{"compound": "CaAl2Ge2", "space_group": "P-3m1", "system": "(10-11) surface, t_film = 9.7 Å", "method": "GGA-PBEsol", "remark": "doubtful: it includes the strain energy of another functional's geometry", "surface energy [J/m2]": 0.99}
{"compound": "Ag2Cu2Al", "space_group": "R3m", "method": "EAM (force field)", "elastic constant C44 [GPa]": 29.51, "Poisson's ratio (Hill average)": 0.367, "longitudinal speed of sound in a polycrystal [km/s]": 4.345, "transverse speed of sound in a polycrystal [km/s]": 1.990, "elastic Debye temperature [K]": 269.9}
{"compound": "awaruite (FeNi3)", "system": "(111) surface, t_film = 4.0 Å", "method": "MACE-MPA-0 (machine-learned potential)", "surface energy [J/m2]": 1.85}
{"compound": "CdZnSn2O6", "space_group": "R3", "system": "neutral Cd vacancy, supercell size: 40 atoms, reference: pure elements", "method": "r²SCAN", "formation energy [eV]": 6.47}
{"compound": "Co4GeSi3", "space_group": "R3", "system": "neutral Ge vacancy, 32-atom cell", "method": "WC", "remark": "doubtful: the moment doesn't fit the electron count, so bands are partly filled on this k-mesh", "net spin moment of the cell [μB]": 2.892, "largest spin moment on one atom [μB]": 0.292}
{"compound": "B20 nickel monosilicide", "system": "(001) surface, t_film = 9.0 Å", "method": "GGA-PBE", "density of states within about 0.2 eV of the Fermi level [states/eV per atom]": 0.341}
{"compound": "Si5Ge2C", "space_group": "P-42m", "method": "LDA", "volume [Å³/atom]": 17.2}
{"compound": "InGa2As3", "space_group": "Cm", "system": "Si replacing Ga (site 2 of 2), +0.8% biaxial strain in the (10-10) plane (cubic {211}), 1 in 8 substituted", "method": "GGA-PBE", "calculated gap between filled and empty levels [eV]": 0.000}
{"compound": "Zn2HfSnO6", "space_group": "R3", "system": "neutral Sn antisite on the Zn site (site 2 of 2), 40-atom host supercell", "method": "HSE06@PBE", "calculated gap between filled and empty levels [eV]": 2.270}
{"compound": "HZO", "space_group": "I4_1/a", "system": "(110) surface, t_film = 3.6 Å", "method": "GGA-PBE", "electron affinity [eV]": 2.46}
{"compound": "manganite (HMnO2)", "system": "neutral O vacancy (4-fold site), 32-atom host supercell", "method": "GGA-PBEsol", "calculated widest gap near the Fermi level [eV]": 0.408, "calculated gap between filled and empty levels [eV]": 0.408}
{"compound": "CoNiAl2", "space_group": "P4/mmm", "system": "Zn replacing Ni, substituted fraction x = 1/8", "method": "GGA-PBE", "lattice constant a [Å]": 4.080, "lattice constant c [Å]": 2.896, "mean distance from the doped site to its 8 nearest neighbours [Å]": 2.563, "change in volume per atom [%]": 1.189}
{"compound": "Sc3Zr3FeTe2", "space_group": "Amm2", "method": "GGA-PBE", "formation energy [eV/atom]": -0.58}
{"compound": "Al2Ga4P3As3", "space_group": "P1", "method": "r²SCAN", "highest zone-centre vibration of the computed cell [cm⁻¹]": 423.6}
{"compound": "Sb2SeTe2", "space_group": "P2_1/m", "method": "GGA-PBE", "mean electron effective mass [m_e]": 0.13}
{"compound": "barium hydride", "space_group": "Pnma", "system": "La replacing Ba, substituted fraction x = 1/8", "method": "SCAN", "remark": "doubtful", "net spin moment of the cell [μB]": 0.375, "largest spin moment on one atom [μB]": 0.028}
{"compound": "Co3Au", "space_group": "Pm-3m", "method": "GGA-PBE", "net magnetic moment [μB/atom]": 1.31}
{"compound": "CuBiOTe", "space_group": "P4/nmm", "system": "(100) surface, t_film = 8.0 Å", "method": "PBE+D3(BJ)", "electron affinity [eV]": 3.60}
{"compound": "Cs2PtCl3I3", "space_group": "R3m", "system": "(11-20) surface, 4.0 Å film", "method": "GGA-PBE", "mean distance to the nearest neighbour [Å]": 2.723, "distance between the film's outermost nuclei [Å]": 3.850, "shortest distance between two atoms [Å]": 2.396}
{"compound": "Mg3Cd", "system": "(111) film, roughly 13 Å in thickness, outermost Cd sites occupied by Sn", "method": "GGA-PBE", "remark": "doubtful", "density of states within about 0.2 eV of the Fermi level [states/eV per atom]": 0.351}
{"compound": "VMoN2", "space_group": "P-3m1", "system": "(10-10) surface, 7.2 Å film", "method": "GGA-PBEsol", "surface energy [J/m2]": 2.42}
{"compound": "La2Au2SnAs", "space_group": "P-6m2", "method": "GGA-PBEsol", "density of states within about 0.2 eV of the Fermi level [states/eV per atom]": 0.750}
{"compound": "TiHfCN", "space_group": "R3m", "system": "(11-20) surface, t_film = 6.3 Å", "method": "GGA-PBE", "density of states within about 0.2 eV of the Fermi level [states/eV per atom]": 0.418}
{"compound": "NiZnSn2", "space_group": "P-3m1", "system": "(10-10) surface, t_film = 14.7 Å", "method": "GGA-PBE", "work function [eV]": 4.30}